Simulation summary

With r²SCAN, we obtain for GaTaO4 in Cmmm a net magnetic moment of 0.00 μB/atom.

With r²SCAN+rVV10, we obtain for NbOBrF2 in No. 7 a net magnetic moment of 0.00 μB/atom.

With r²SCAN, we obtain for RbCl3 in No. 180 a net magnetic moment of 0.00 μB/atom.

With r²SCAN, we obtain for sodium scandium tetrafluoride in No. 141 a net magnetic moment of 0.00 μB/atom.

Calculations on TiV2C3 in No. 194 with r²SCAN yield a net magnetic moment of 0.00 μB/atom.

Calculations on Ti4N5 in No. 2 with r²SCAN yield a net magnetic moment of 0.00 μB/atom.

Calculations on NaAgSe in No. 129 with HSEsol yield a net magnetic moment of 0.00 μB/atom.

Calculations on Cu3CdTi4O12 in No. 204 with r²SCAN yield a net magnetic moment of 0.00 μB/atom.

Calculations on ThSeS in No. 62 with r²SCAN+rVV10 yield a net magnetic moment of 0.00 μB/atom.

Calculations on TlAgHgTe2 in No. 119 with r²SCAN+rVV10 yield a net magnetic moment of 0.00 μB/atom.

Calculations on Cr2Fe3Ge2 in No. 160 with r²SCAN (remark: the magnetic order is undecided) yield a net magnetic moment of 1.13 μB/atom.

With GGA-PBE, we obtain for KSnSb in No. 186 a net magnetic moment of 0.00 μB/atom.

With r²SCAN+U, we obtain for Sr2FeTaO6 in P4/mmm a net magnetic moment of 0.00 μB/atom.

Calculations on BeHfO3 in R-3c with PBE0 yield a net magnetic moment of 0.00 μB/atom.

With r²SCAN, we obtain for CrPSe3 in Cmc21 a net magnetic moment of 0.60 μB/atom.

With r²SCAN, we obtain for Ba2YInSe5 in No. 36 a net magnetic moment of 0.00 μB/atom.

Calculations on sodium borohydride in No. 146 with r²SCAN yield a net magnetic moment of 0.00 μB/atom.

Calculations on lithium antimonate in No. 70 with HSE yield a net magnetic moment of 0.00 μB/atom.

With r²SCANh, we obtain for LiAs5O12 in No. 8 a net magnetic moment of 0.00 μB/atom.

Calculations on Cs2MgTi5O12 in No. 5 with r²SCAN+rVV10 yield a net magnetic moment of 0.00 μB/atom.

Calculations on KSiBO4 in No. 8 with r²SCAN yield a net magnetic moment of 0.00 μB/atom.

With GGA-PBEsol, we obtain for LiSmO2 in No. 62 (remark: 4f moments left out) a net magnetic moment of 0.00 μB/atom.

Calculations on sodium ferrate in No. 63 with r²SCAN yield a net magnetic moment of 0.00 μB/atom.

Calculations on CsAs3O6 in P-3m1 with r²SCAN+rVV10 yield a net magnetic moment of 0.00 μB/atom.